*MoO2Br2 → *MoOBr2 + *O over Mo(111) by harmonic transition-state theory on r2SCAN+rVV10//rev-vdW-DF2 (remark: the same calculation in rev-vdW-DF2 missed its lab check on barriers; it probably has a faster way to split) => log10 of the forward rate constant in s⁻¹ (200 °C) 4.0, log10 of the forward rate constant in s⁻¹ (300 °C) 5.6, log10 of the forward rate constant in s⁻¹ (400 °C) 6.7, log10 of the backward rate constant in s⁻¹ (300 °C, per site at unit coverages) 5.7, log10 of the reaction probability per collision from the gas (300 °C) 0.0
Si substituting for Ti at the coincidence interface of C54 TiSi2(001) with Ta-terminated WC-type TaN(0001), one antisite atom per 1.38 nm², matched at 7:19 surface cells, rotated by 4.2°, TaN strained by -1.2% and -1.8%, with a the shortest axis and c the longest by r2SCAN (remark: not checked against measurements; an idealized interface, with no sites tried inside the TaN; the host has moments that may be an artifact; the conductor would break within itself first) => free-surface segregation energy from a substitutional site in bulk TiSi2 (negative if bound) (antisite atom on the TiSi2 fracture surface) -3.99 eV
Ti(NH3)F2* → Ti(NH3)F* + F* on N/Ti-terminated TiN(100) by RPBE//rev-vdW-DF2 (remark: this method puts whole depositions too far uphill) => reaction energy (each species adsorbed separately) 1.31 eV
AlN(10-10), with one F on each top Al and one H on each top N, etch step *NH + HF(g) → F (on 1 Al) + *NH-H (HF splitting its H-F bond), 0.93 nm² cell by r2SCAN+rVV10 => N-H distance at the transition state (a bond that the reaction forms) 1.19 Å, F-H distance at the transition state (a bond that the reaction breaks) 1.22 Å, lower bound on the transition state's imaginary frequency 318 cm-1
bare (110) face of RuAl, surface Ru atom (bonded to 6 Al and 4 Ru, and to I of the adsorbate; 0.1 Å above the adsorbate-free surface's top heavy atom; one of 2 alike) beside intact adsorbed HI, adsorption density 1.00 nm⁻² by RPBE ΔSCF on r2SCAN+rVV10 geometries (remark: its lab check passed, but had no case like this; its calibration, in a metal, may not carry over; at best metastable, as a reacted form is lower) => core-level Ru 3d5/2 binding energy (from the Fermi level, calibrated to one measured line) 278.68 eV
monoclinic zirconium(IV) oxide [P2_1/c], Si on the Zr site paired with interstitial O, minimum-energy configuration at every charge state by HSE06 (remark: not checked against measurements) => transition level above valence band (+1/0) 1.32 eV, pressure coefficient of the transition level's height above the valence band (+1/0) -6 meV/GPa, pressure coefficient of the transition level's depth below the conduction band (+1/0) 3 meV/GPa
amorphous ternary oxide containing indium and gallium in a mole ratio of 2 to 1, In atom (neighbours O at 2.15, 2.16, 2.19, 2.20 and 2.32 Å; nearest metal In at 3.09 Å; 2.14 Å from the defect) with the most spin in its sphere at an O vacancy (charge +1; the missing O was bonded to 4 In; nearest metals In at 2.1 Å, In at 2.2 Å, In at 2.3 Å, In at 2.7 Å and Ga at 3.6 Å) by LAK on r2SCAN geometries (remark: not checked against measurements; a learned potential made the glass; the isotropic part lacks core polarization; this form is never the stable one in HSE06) => isotropic ¹¹⁵In hyperfine coupling 1927 MHz, principal ¹¹⁵In hyperfine value (smallest in size) 1852 MHz, principal ¹¹⁵In hyperfine value (middle in size) 1854 MHz, principal ¹¹⁵In hyperfine value (largest in size) 2074 MHz
Cl substituting for Si at the coincidence interface of tetragonal MoSi2(110) with N-terminated TiN(111), substituting on the most compressed Si site, one solute atom per 0.71 nm², matched at 4:9 surface cells, rotated by 0.1°, TiN strained by 0.9% and 0.6% by r2SCAN (remark: not checked against measurements; an idealized interface, with no sites tried inside the TiN; the solute relaxes over 1 Å off that site) => segregation energy from a substitutional site in bulk MoSi2 (negative if bound) -2.29 eV
amorphous Al2O3 with 7.2 F per nm², O atom (bonded to 2 H, and to Al of the surface; donating an H bond to F) of intact adsorbed H2O, coverage 0.90 per nm² by HSE06 ΔSCF on r2SCAN+rVV10 geometries (remark: its lab check passed, but had no case like this; one small patch, and a learned potential made the glass; the surface is metastable, as it has a lower form; a bond of the surface opens) => core-level O 1s binding energy (from the vacuum level of the adsorbate-free surface, calibrated to one measured line) 541.73 eV, core-level O 1s binding-energy shift (relative to the substrate's own line) 4.01 eV
borophosphosilicate glass with three B and two P to 14 Si (modelled as Si28B6P4O75), reaction B-O + HF → B-F + H-O of one molecule with one B-O bond, at one 1.37 Å bond picked for a low transition state, with the attacked B bonded to 3 O, and the leaving O to 1 B and 1 Si at an angle of 127° to the bond, in the product by r2SCAN+rVV10 (remark: the glass is a bond-switching model) => distance from the attacked B to the leaving O 2.23 Å, distance from the attacked B to the molecule's F 1.34 Å, distance from the molecule's F to the transferred H 3.05 Å, distance from the leaving O to the transferred H 0.98 Å
bare Al(111) slab, adsorbed product of the step MoCl5 → MoCl4* + Cl*, adsorption density 0.91 nm⁻² by r2SCAN on r2SCAN+rVV10 geometries (remark: the product may have lower forms) => work function with the adsorbate 5.06 eV
silicon oxycarbide (amorphous, 9 at% C, 0 at% H, model formula Si42C10O64), one Ar atom, at rest in the deepest energy well of a single cell, centered 3.38 Å from the closest atom of the undisturbed matrix, with a closest contact of 3.39 Å between Ar and O by r2SCAN+rVV10 (remark: the glass is a bond-switching model) => harmonic wavenumber of the guest with the glass held still (highest mode) 50 cm-1, harmonic wavenumber of the guest with the glass held still (2nd highest mode) 40 cm-1
o-hafnium(IV) oxide [Pca2_1], Al on the Hf site paired with Si on the Hf site, charge -3, C1 symmetry, atom: the defect's Al, with 6 O as neighbours by r2SCAN => on-site force constant (stiffest axis, with all other atoms held) 26.7 eV/Å², on-site force constant (middle axis, with all other atoms held) 13.5 eV/Å², on-site force constant (softest axis, with all other atoms held) 10.6 eV/Å²
Ru2Si [Pnma], freestanding 0.4 nm (010) film, 2-atomic-layer-thick film by PBEsol + non-self-consistent spin-orbit coupling on rescaled r2SCAN geometries => density of states at the Fermi level 0.713 states/(eV atom)
beta-Si3N4 (0001) surface bearing 6.0 NH2 and 6.0 NH per nm², etch step (*N)2(*NH)Si(NH2) + HF(g) → (*N)(*NH)SiF(NH2) + *NH (HF breaking the Si-N back bond (to *N), with a neighbouring group of the surface as the proton's relay), 1.50 nm^2 surface supercell by RPBE//r2SCAN+rVV10 (remark: not checked against measurements) => adsorption energy before reaction (negative if bound) -0.44 eV
the aqueous cleavage of the Si-C bond of Si(OH)3-C2H5 (a cluster model of a low-k film, as made or after a plasma) by F⁻, 3 further explicit waters, etchant at 1 mol/L, associative path by PBE0-D3(BJ)/SMD//B3LYP-D4 (remark: this method missed its lab check; the change with temperature is unreliable) => log10 of the Eyring rate per bond in s⁻¹ (80 °C, 1 mol/L of etchant) -13.7
an O vacancy near the interface of amorphous HfO2 on amorphous InGaZn4O7, 5.4 Å into the amorphous HfO2 from interface 1 by TASK (remark: one site in one model; one charge is only metastable; the glass itself may hold the carrier; the same calculation in HSE06 missed its lab check) => transition level above valence band of amorphous InGaZn4O7 (+1/0) 3.04 eV
gas-phase dissociative electron attachment e⁻ + InH2(NHMe) → InH(NHMe)⁻ + H by r2SCAN-D4//ωB97X-D3(BJ) (remark: not checked against measurements) => thermochemical threshold energy at 0 K 1.43 eV
gaseous SnF4(AsH3), name: (arsine)tetrafluorotin by binary-encounter-Bethe (BEB) theory on Hartree-Fock orbitals with an ωB97M-V threshold (remark: not checked against measurements) => electron-impact ionization rate coefficient (Maxwellian electrons, kT = 2 eV) 5.6e-17 m³/s, electron-impact ionization rate coefficient (Maxwellian electrons, kT = 3 eV) 7e-16 m³/s, electron-impact ionization rate coefficient (Maxwellian electrons, kT = 5 eV) 6.9e-15 m³/s, electron-impact ionization rate coefficient (Maxwellian electrons, kT = 10 eV) 5e-14 m³/s
Si2N2O on (001)-oriented Si, Si atom (bonded to 2 O at 1.62 Å and 2 N at 1.73 to 1.78 Å; 4.2 Å into the amorphous Si2N2O from the interface) in a stack by HSE06 ΔSCF (remark: atoms' shifts narrowly missed their lab check; one small model of the interface; the frozen core made Si's shifts 12% too large in test molecules; includes this model's interface dipole) => core-level Si 2p binding-energy shift (relative to the mean line inside the Si) 3.25 eV
Ta5 cluster on Cu(100), lowest-lying isomer found, unreacted with the support by PBEsol (remark: the same calculation in r2SCAN+rVV10 missed its lab check) => binding energy per atom against isolated adatoms (positive if bound) 1.92 eV, energy to detach one atom as an isolated adatom 2.11 eV, energy per atom relative to the bulk metal 1.75 eV, binding energy per atom against free atoms (positive if bound) 7.18 eV, energy to split into adsorbed clusters of 3 and 2 atoms 2.73 eV
W(110) (clean surface), reaction SiMe2(nBu)(NMe2) → SiMe2(nBu)* + NMe2* (SiMe2(nBu)(NMe2) = butyl(dimethylamino)dimethylsilane), simulation cell cross-section 1.13 nm² by optB88-vdW//r2SCAN+rVV10 (remark: not checked against measurements) => reaction energy (from the separated reactants to the adsorbed products) -1.61 eV
the gas-phase reaction SiH3(CH2tBu) → SiH2 + neopentane by r2SCAN-D4//PBE0-D3(BJ) (remark: the same calculation in ωB97M-V missed its lab check) => activation enthalpy at 298 K (one step) 267.7 kJ/mol
the reaction AlH3* → AlH2* + H* on Ru(0001) by optB88-vdW//rev-vdW-DF2 (remark: the same calculation in rev-vdW-DF2 missed its lab check) => activation barrier from the adsorbed reactant 0.10 eV, energy of the transition state relative to the gas-phase reactant -3.44 eV